First-principles data

formula, space group, case, functional, average volume per atom [Å3/atom]
SnFeNiMgSe4, "Pm, monoclinic", -, r2SCAN+rVV10, 22
TcTi2O6, "P2/m, monoclinic", -, r2SCAN, 11
Zn3O2, "Cm, monoclinic", -, r2SCAN, 12
V2Nb7O9, "P4/mmm, tetragonal", -, r2SCAN, 12
FeBiCaO4, "P2_12_12_1, orthorhombic", -, r2SCAN+U, 13
LaCr3As3, P21/m, -, r2SCAN+rVV10, 19
In2FeSe3S, "P-1, triclinic", -, r2SCAN+rVV10, 24
Sn2Bi2O5, "R-3m, rhombohedral", -, r2SCAN+rVV10, 17
SnSrC, "Cmmm, orthorhombic", -, r2SCAN, 24
Fe3TaO7, R-3m, -, r2SCAN+U+rVV10, 14
NbYF6, "C2/m, monoclinic", -, r2SCAN, 17
Bi2Ba3Se6, "R-3m, rhombohedral", without spin polarization, r2SCAN, 33
GaNb6Ca, "Cmcm, orthorhombic", -, r2SCAN, 21
AuIrO4, R-3, -, r2SCAN, 12
orthorhombic MgSiN2, Pna21, -, HSE06, 11
MoSc2O5, "P-1, triclinic", -, r2SCAN, 12
Mo3Bi, P2/m, -, r2SCAN+rVV10, 20
Al2FeGe, "P2_1/m, monoclinic", -, r2SCAN, 14
Zr2ThSe3S3, "C2/m, monoclinic", -, r2SCAN+rVV10, 25
Al3MgGeN5, "P2_1, monoclinic", -, r2SCAN, 11
CuMgNiCoSe4, P4/nmm, -, r2SCAN+rVV10, 17
InZn3Cu3, "P-3m1, trigonal", -, r2SCAN, 14
SnZr2MgO6, "R3, rhombohedral", -, r2SCAN+rVV10, 13
WInBiSe5, "P1, triclinic", -, r2SCAN+rVV10, 26
RuZn3Se8, "R-3, rhombohedral", -, r2SCAN, 20
SnAg6Co, "Pmmm, orthorhombic", -, r2SCAN, 17
orthorhombic dicalcium stannide, -, -, r2SCAN, 32
AlSc3YLa3O12, "P1, triclinic", -, r2SCAN, 12
FeCuAsI, P21/c, -, r2SCAN+rVV10, 21
Pd3CoCa5LiN2, "Pmm2, orthorhombic", -, r2SCAN, 19
AgCoAs, "P2_1/c, monoclinic", -, r2SCAN+rVV10, 15
Mn3ErB, "P4mm, tetragonal", -, r2SCAN, 15